First-principles data

compound; system; functional; remark; result
bare, unpassivated amorphous InGaZnO4; "C atom (bonded to 2 H, O and C; C-O 1.46 Å, C-C 1.51 Å) of intact adsorbed Si(OEt)4, surface coverage 0.86 nm⁻²"; r2SCAN ΔSCF on r2SCAN+rVV10 geometries; "its lab check passed, but had no case like this; one small patch, and a learned potential made the glass; at best metastable, as a reacted form is lower"; E_B(C 1s) (adsorbate-free surface E_vac = 0, calibrated to one experimental line) 292.39 eV
fluorinated monoclinic HfO2(-111), with 18.3 F per nm²; "C atom (bonded to O and 2 C; one of 2 alike) of intact adsorbed hexafluoroacetylacetone (enol), coverage 0.76 per nm²"; r2SCAN ΔSCF on r2SCAN+rVV10 geometries; "its lab check passed, but had no case like this; the surface is metastable, as it has a lower form; a bond of the surface opens"; E_B(C 1s) (adsorbate-free surface E_vac = 0, calibrated to one experimental line) 294.42 eV
dried amorphous SiO2, with strained, exposed Si and 1.4 free OH per nm²; "C atom (in C5H9O2; bonded to 4 C) of reacted tBuCOOH (split into C5H9O2 (on Si) and H (on O)), coverage 0.69 per nm²"; r2SCAN ΔSCF on r2SCAN+rVV10 geometries; "its lab check passed, but had no case like this; one small patch, and a learned potential made the glass; the surface is metastable, as it has a lower form; other products may be lower"; E_B(C 1s) (adsorbate-free surface E_vac = 0, calibrated to one experimental line) 291.36 eV
0.5 ML O(3-fold hollow)/Mo(110)-(2×1); C atom (bonded to H and 2 C) of intact adsorbed acetylacetone (enol), surface coverage 0.89 nm⁻²; PBEsol ΔSCF on r2SCAN+rVV10 geometries; "its lab check passed, but had no case like this; at best metastable, as a reacted form is lower"; C 1s core-level binding energy relative to E_F (calibrated against one experimental peak) 284.34 eV
Ir(111)-(2×2)-O (θ = 1/4, fcc sites); "C atom (in CH3; bonded to 3 H, and to Ir of the surface; one of 2 alike) of reacted GaMe3 (split into CH3Ga (on Ir) and 2 × CH3 (on Ir)), surface coverage 0.98 nm⁻²"; RPBE ΔSCF on r2SCAN+rVV10 geometries; "its lab check passed, but had no case like this; other products may be lower"; C 1s core-level binding energy relative to E_F (calibrated against one experimental peak) 282.76 eV
SH/H-terminated Ge(100)-(2×1) (one of each per dimer, all SH on the same side of the dimer row); "C atom (in C3H9Si; bonded to 3 H and Si; one of 3 alike) of the adsorbed product of the step S-H* + SiMe3(NMe2) → S-SiMe3* + HNMe2, surface coverage 0.78 nm⁻²"; HSE06 ΔSCF on r2SCAN+rVV10 geometries; "its lab check passed, but had no case like this; the product may have lower forms"; E_B(C 1s) (adsorbate-free surface E_vac = 0, calibrated to one experimental line) 288.94 eV
bare W(110) surface; "C atom (bonded to H and 2 C, and to W of the surface; one of 2 alike) of intact adsorbed PhSH, surface coverage 0.88 nm⁻²"; r2SCAN ΔSCF on r2SCAN+rVV10 geometries; "its lab check passed, but had no case like this; at best metastable, as a reacted form is lower"; C 1s core-level binding energy relative to E_F (calibrated against one experimental peak) 283.93 eV
β-Si3N4(0001) slab terminated by 6.0 NH2 and 6.0 NH per square nanometer of surface; "C atom (in C8H8O2Ru; bonded to H, 2 C and Ru; C-C 1.42 to 1.43 Å, C-Ru 2.16 Å; one of 2 alike) of the adsorbed product of the step Ru(chd)(CO)3 → Ru(chd)(CO)2* + CO (chd = 1,3-cyclohexadiene), surface coverage 0.67 nm⁻²"; PBEsol ΔSCF on r2SCAN+rVV10 geometries; "its lab check passed, but had no case like this; the product may have lower forms"; E_B(C 1s) (adsorbate-free surface E_vac = 0, calibrated to one experimental line) 288.98 eV
gaseous 1,3-dimethylimidazol-2-ylidene (IMe); "C atom (bonded to 3 H and N; one of 2 alike), gas phase, single molecule"; RPBE ΔSCF on r2SCAN+rVV10 geometries; -; "C 1s core ionization energy (vacuum-level reference, calibrated using one measured peak) 291.67 eV; C 1s XPS peak shift in binding energy, referenced to C with 4 bonded H neighbours in CH4 vapour 0.83 eV"
bare NiSi (010) substrate (Pnma axes, b < a, c); C atom (bonded to 3 H and Al) of intact adsorbed AlMe2Cl, surface coverage 0.89 nm⁻²; RPBE ΔSCF on r2SCAN+rVV10 geometries; "its lab check passed, but had no case like this; the thin slab distorts; the surface is metastable, as it has a lower form; at best metastable, as a reacted form is lower"; C 1s core-level binding energy relative to E_F (calibrated against one experimental peak) 283.64 eV
bare Ru(0001); "C atom (bonded to O and Co, and to 3 Ru of the surface; one of 2 alike) of intact adsorbed CoCp(CO)2, coverage 0.99 per nm²"; PBEsol ΔSCF on r2SCAN+rVV10 geometries; "its lab check passed, but had no case like this; at best metastable, as a reacted form is lower"; C 1s core-level binding energy relative to E_F (calibrated against one experimental peak) 285.48 eV
bare Co(0001) surface; "C atom (in C6H6N; bonded to H and 2 C; one of 2 alike) of the adsorbed product of the step aniline → NHPh* + H* (aniline dissociates at a bond to H), surface coverage 1.19 nm⁻²"; RPBE ΔSCF on r2SCAN+rVV10 geometries; "its lab check passed, but had no case like this; the product may have lower forms"; C 1s core-level binding energy relative to E_F (calibrated against one experimental peak) 284.60 eV
gaseous trimethyl(methylcyclopentadienyl)platinum (Pt(MeCp)Me3); "C atom (bonded to H, 2 C and Pt; C-C 1.41 to 1.43 Å, C-Pt 2.33 Å; one of 2 alike), isolated molecule"; PBEsol ΔSCF on r2SCAN+rVV10 geometries; its lab check passed, but lacked some of these elements; "C 1s core ionization energy (vacuum-level reference, calibrated using one measured peak) 290.31 eV; C 1s XPS peak shift in binding energy, referenced to C with 4 bonded H neighbours in CH4 vapour -0.53 eV"
gaseous bis(1-dimethylamino-2-methyl-2-propoxo)germanium (Ge(dmamp)2); "C atom (bonded to 3 H and N; the lower in binding energy of 2 such; one of 2 alike), gas phase, single molecule"; RPBE ΔSCF on r2SCAN+rVV10 geometries; -; "C 1s core ionization energy (vacuum-level reference, calibrated using one measured peak) 290.77 eV; C 1s XPS peak shift in binding energy, referenced to C with 4 bonded H neighbours in CH4 vapour -0.07 eV"
bare Al(111) surface; C atom (bonded to 2 O and C, and to Al of the surface) of intact adsorbed acetic acid, surface coverage 0.91 nm⁻²; RPBE ΔSCF on r2SCAN+rVV10 geometries; its lab check passed, but had no case like this; C 1s core-level binding energy relative to E_F (calibrated against one experimental peak) 286.45 eV
bare NiAl(110); "C atom (in C2H6Ga; bonded to 3 H and Ga; one of 2 alike) of reacted GaMe3 (split into C2H6Ga (on Ni) and CH3 (on Al and Ni)), coverage 1.08 per nm²"; RPBE ΔSCF on r2SCAN+rVV10 geometries; "its lab check passed, but had no case like this; other products may be lower"; C 1s core-level binding energy relative to E_F (calibrated against one experimental peak) 283.35 eV
clean CoSi2(111) with the surface stacking sequence Si/Co/Si; "C atom (in CHO; bonded to H and O, and to Co of the surface) of reacted HCOOH (split into OH (on Si) and CHO (on Co and Si)), surface coverage 0.91 nm⁻²"; r2SCAN ΔSCF on r2SCAN+rVV10 geometries; "its lab check passed, but had no case like this; other products may be lower"; C 1s core-level binding energy relative to E_F (calibrated against one experimental peak) 284.86 eV
bare α-Al2O3(0001); C atom (bonded to H and 2 C, and to Al of the surface) of intact adsorbed thiophene, coverage 0.73 per nm²; r2SCAN ΔSCF on r2SCAN+rVV10 geometries; its lab check passed, but had no case like this; E_B(C 1s) (adsorbate-free surface E_vac = 0, calibrated to one experimental line) 290.73 eV
clean (001) face of TiSi2 in the C54 structure; C atom (bonded to 2 F and C) of intact adsorbed hexafluorobutadiene, surface coverage 0.64 nm⁻²; r2SCAN ΔSCF on r2SCAN+rVV10 geometries; "its lab check passed, but had no case like this; the thin slab distorts; the surface is metastable, as it has a lower form; at best metastable, as a reacted form is lower"; C 1s core-level binding energy relative to E_F (calibrated against one experimental peak) 289.15 eV
bare RuAl(110); "C atom (in CH3; bonded to 3 H, and to 2 Ru and Al of the surface) of reacted SiMe3(OMe) (split into C3H9OSi (on Al and Ru) and CH3 (on Al and Ru)), coverage 1.00 per nm²"; RPBE ΔSCF on r2SCAN+rVV10 geometries; "its lab check passed, but had no case like this; other products may be lower"; C 1s core-level binding energy relative to E_F (calibrated against one experimental peak) 284.22 eV
bare TiN(100); "C atom (in C6H18HfN3; bonded to 3 H and N; one of 6 alike) of the adsorbed product of the step Hf(NMe2)4 → Hf(NMe2)3* + NMe2*, coverage 0.86 per nm²"; r2SCAN ΔSCF on r2SCAN+rVV10 geometries; "its lab check passed, but had no case like this; the program warned about the relaxation's electronic state; the product may have lower forms; the hole is probably overscreened in this small cell"; C 1s core-level binding energy relative to E_F (calibrated against one experimental peak) 286.72 eV
Si(100)-(2×1) with two H atoms per dimer, one at each end; "C atom (in C2H6N; bonded to 3 H and N; one of 2 alike) of reacted Sn(NMe2)4 (split into C6H18N3Sn (on Si) and C2H6N (on Si)), surface coverage 0.85 nm⁻²"; HSE06 ΔSCF on r2SCAN+rVV10 geometries; "its lab check passed, but had no case like this; other products may be lower"; E_B(C 1s) (adsorbate-free surface E_vac = 0, calibrated to one experimental line) 289.79 eV
monoclinic ZrO2(-111) hydroxylated to 4.5 bridged OH groups/nm²; "C atom (in C7H12HfNO; bonded to 3 H and N; one of 2 alike) of the adsorbed product of the step O-Hf(C5H5)(NMe2)2* + H2O → O-Hf(C5H5)(NMe2)(OH)* + HNMe2 (earlier: HfCp(NMe2)3 binds at O-H and loses NMe2 as HNMe2), surface coverage 0.75 nm⁻²"; r2SCAN ΔSCF on r2SCAN+rVV10 geometries; "its lab check passed, but had no case like this; the product may have lower forms"; E_B(C 1s) (adsorbate-free surface E_vac = 0, calibrated to one experimental line) 290.21 eV
gaseous (tert-butylimido)tris(ethylmethylamido)tantalum (Ta(NtBu)(NEtMe)3); "C atom (bonded to 3 H and C; C-C 1.53 Å; one of 3 alike), isolated molecule"; HSE06 ΔSCF on r2SCAN+rVV10 geometries; its lab check passed, but lacked some of these elements; "C 1s core ionization energy (vacuum-level reference, calibrated using one measured peak) 289.72 eV; C 1s XPS peak shift in binding energy, referenced to C with 4 bonded H neighbours in CH4 vapour -1.12 eV"